At the HSE06 level, Ru_Ti in macedonite (PbTiO3) shows a nearest-neighbour Ru–O distance, charge state +1 of 1.78 Å, an off-center distance of the Ru dopant, charge state +1 of 0.30 Å, a nearest-neighbour Ru–O distance, charge state 0 of 1.78 Å, an off-center distance of the Ru dopant, charge state 0 of 0.27 Å, a nearest-neighbour Ru–O distance, charge state -1 of 1.94 Å and an off-center distance of the Ru dopant, charge state -1 of 0.32 Å.